Simulation summary

* Ir$_{3}$Co$_{3}$Nb$_{2}$ (#187): r2SCAN electronic DOS at the Fermi energy 0.49 per eV per atom
* dugganite-type Pb$_{3}$Mn$_{3}$TeO$_{14}$P$_{2}$: r2SCAN+U μ$_{0M}$ 0.17 T
* CuBi$_{2}$SbO$_{6}$ (#14), 121Sb Mössbauer spectrum: r2SCAN Sb isomer shift relative to InSb 7.30 mm/s, quadrupolar coupling constant at the Sb nucleus -4.20 mm/s, electric field gradient (EFG) V$_{zz}$ at antimony nuclei 9.57 ×10²¹ V/m², η$_{Q}$(Sb) 0.34
* Zr3Co2Si7 (P2/m): r2SCAN average Bader volume of Zr 13.7 Å³, average Bader volume of Co 14.6 Å³, average Bader volume of Si 15.4 Å³
* AlInBaTe$_{4}$ (#125): r2SCAN+rVV10 energy separation between the two highest valence bands 0.00 eV
* Ga$_{2}$In$_{2}$Ba$_{3}$Ge$_{4}$ (#164): r2SCAN ε$_{2}$^inter(3 eV) 18, ε$_{2}$^inter(5 eV) 7.0
* ordered BaMg$_{1.5}$Cd$_{0.5}$ (#194): r2SCAN ħω_p 2.86 eV, root mean square (RMS) electron velocity on the Fermi surface 3.52 ×10⁵ m/s, product of electrical resistivity ρ and carrier mean free path λ 23.8 ×10⁻¹⁶ Ω m², smallest principal plasma frequency 2.16 eV, maximum plasma energy ħω_p 3.16 eV, ρ$_{0λ}$ along the best axis 19.8 ×10⁻¹⁶ Ω m²
* Na2HgF4 (I41/amd): r2SCAN hull distance 7 meV/atom, cohesive energy 3.25 eV atom⁻¹, theoretical density 5.71 g/cm3, formation energy with SOC -2.363 eV atom⁻¹